{"compound": "loss of Cl⁻ from Al(CF3)Cl2 on gas-phase electron attachment to leave neutral Al(CF3)Cl", "method": "r2SCAN-D4//ωB97X-D3(BJ)", "remark": "not checked against measurements", "thermochemical threshold at 0 K [eV]": 1.34}
{"compound": "SbH2⁺ + NH2 + 2e⁻ channel in electron ionization of gas-phase SbH2(NH2)", "method": "B2GP-PLYP-D3(BJ)//ωB97X-D3(BJ)", "remark": "not checked against measurements", "thermochemical threshold at 0 K [eV]": 11.12}
{"compound": "the gas-phase dissociative ionization e⁻ + TiF3(NMe2) → TiF3⁺ + NMe2 + 2 e⁻", "method": "B2GP-PLYP-D3(BJ)//ωB97X-D3(BJ)", "remark": "not checked against measurements", "thermochemical threshold at 0 K [eV]": 12.66}
{"compound": "gas-phase dissociative electron attachment e⁻ + Ga(tBu) → Ga + tBu⁻", "method": "PBE0-D3(BJ)//ωB97X-D3(BJ)", "remark": "not checked against measurements", "thermochemical threshold at 0 K [eV]": 2.28}
{"compound": "gas-phase dissociative ionization e⁻ + TiCpMe3 → TiCpMe2 + CH3⁺ + 2 e⁻", "method": "ωB97M-V//ωB97X-D3(BJ)", "remark": "not checked against measurements", "thermochemical threshold at 0 K [eV]": 12.01}
{"compound": "dissociative (e,2e) ionization of gas-phase Se(NH2) to Se⁺ and neutral NH2", "method": "CCSD(T)//ωB97X-D3(BJ)", "remark": "not checked against measurements", "thermochemical threshold at 0 K [eV]": 12.24}
{"compound": "PF3⁺ + Cu + 2e⁻ fragmentation channel of gas-phase Cu(PF3) under electron ionization", "method": "B2GP-PLYP-D3(BJ)//ωB97X-D3(BJ)", "remark": "not checked against measurements", "thermochemical threshold at 0 K [eV]": 11.59}
{"compound": "ionizing collision of an electron with a free TaF3Cl molecule producing TaF3 + Cl⁺ + 2e", "method": "CCSD(T)//ωB97X-D3(BJ)", "remark": "not checked against measurements", "thermochemical threshold at 0 K [eV]": 16.91}
{"compound": "dipolar dissociation (DD) channel e⁻ + SiCl2I2 → I⁻ + [SiCl2I]⁺ + e⁻ (gas phase)", "method": "CCSD(T)//ωB97X-D3(BJ)", "remark": "not checked against measurements", "thermochemical threshold at 0 K [eV]": 7.58}
{"compound": "gas-phase dissociative electron attachment e⁻ + Ni(OMe)2 → Ni(OMe)⁻ + OCH3", "method": "B2GP-PLYP-D3(BJ)//ωB97X-D3(BJ)", "remark": "not checked against measurements; a ground state's spin is unsure", "thermochemical threshold at 0 K [eV]": 2.63}
{"compound": "gas-phase dissociative ionization e⁻ + Ta(NMe2)3 → Ta(NMe2)2 + NMe2⁺ + 2 e⁻", "method": "ωB97M-V//ωB97X-D3(BJ)", "remark": "not checked against measurements; a ground state's spin is unsure; the ion is taken intact, though it has a lower isomer", "thermochemical threshold at 0 K [eV]": 12.49}
{"compound": "the gas-phase dissociative electron attachment e⁻ + SeCl(OiPr) → Se(OiPr)⁻ + Cl", "method": "CCSD(T)//ωB97X-D3(BJ)", "remark": "not checked against measurements", "thermochemical threshold at 0 K [eV]": 0.76}
{"compound": "gas-phase dissociative electron attachment e⁻ + SnMe(vinyl) → SnMe⁻ + C2H3", "method": "CCSD(T)//ωB97X-D3(BJ)", "remark": "not checked against measurements", "thermochemical threshold at 0 K [eV]": 1.87}
{"compound": "gas-phase DI channel e⁻ + ZrF4(AsH3) → 2e⁻ + ZrF3(AsH3)⁺ + F", "method": "B2GP-PLYP-D3(BJ)//ωB97X-D3(BJ)", "remark": "not checked against measurements", "thermochemical threshold at 0 K [eV]": 12.93}
{"compound": "ionizing collision of an electron with a free CdCl2 molecule producing CdCl + Cl⁺ + 2e", "method": "r2SCAN-D4//ωB97X-D3(BJ)", "remark": "not checked against measurements", "thermochemical threshold at 0 K [eV]": 16.88}
{"compound": "loss of F⁻ from BiF4 on gas-phase electron attachment to leave neutral BiF3", "method": "ωB97M-V//ωB97X-D3(BJ)", "remark": "not checked against measurements", "thermochemical threshold at 0 K [eV]": -2.39}
{"compound": "gas-phase dissociative ionization e⁻ + SnMe3Br → SnMe3 + Br⁺ + 2 e⁻", "method": "CCSD(T)//ωB97X-D3(BJ)", "remark": "not checked against measurements", "thermochemical threshold at 0 K [eV]": 15.38}
{"compound": "dipolar dissociation (DD) channel e⁻ + GaHF → F⁻ + [GaH]⁺ + e⁻ (gas phase)", "method": "B2GP-PLYP-D3(BJ)//ωB97X-D3(BJ)", "remark": "not checked against measurements", "thermochemical threshold at 0 K [eV]": 9.06}
{"compound": "the gas-phase dissociative ionization e⁻ + MoCl2(CO)3 → MoCl(CO)3 + Cl⁺ + 2 e⁻", "method": "ωB97M-V//ωB97X-D3(BJ)", "remark": "not checked against measurements; a ground state's spin is unsure", "thermochemical threshold at 0 K [eV]": 16.06}
{"compound": "the gas-phase dissociative electron attachment e⁻ + AlMe2(OH2) → AlMe(OH2) + CH3⁻", "method": "PBE0-D3(BJ)//ωB97X-D3(BJ)", "remark": "not checked against measurements", "thermochemical threshold at 0 K [eV]": 2.26}
{"compound": "dissociative (e,2e) ionization of gas-phase B(CO) to B⁺ and neutral CO", "method": "ωB97M-V//ωB97X-D3(BJ)", "remark": "not checked against measurements", "thermochemical threshold at 0 K [eV]": 9.19}
{"compound": "gas-phase dissociative ionization e⁻ + Si(OH)2(OEt)2 → Si(OH)2(OEt)⁺ + OEt + 2 e⁻", "method": "PBE0-D3(BJ)//ωB97X-D3(BJ)", "remark": "not checked against measurements; a structure keeps a stray imaginary mode", "thermochemical threshold at 0 K [eV]": 11.43}
{"compound": "gas-phase dissociative electron attachment e⁻ + ZrCl4(OMe2) → ZrCl3(OMe2)⁻ + Cl", "method": "B2GP-PLYP-D3(BJ)//ωB97X-D3(BJ)", "remark": "not checked against measurements; a ground state's spin is unsure", "thermochemical threshold at 0 K [eV]": 4.09}
{"compound": "gas-phase dissociative electron attachment e⁻ + (SiH2O)3 → H5O3Si3⁻ (SMILES O1[SiH]O[SiH2]O[SiH2]1) + H", "system": "parent molecule: cyclotrisiloxane", "method": "r2SCAN-D4//ωB97X-D3(BJ)", "remark": "not checked against measurements", "thermochemical threshold at 0 K [eV]": 2.25}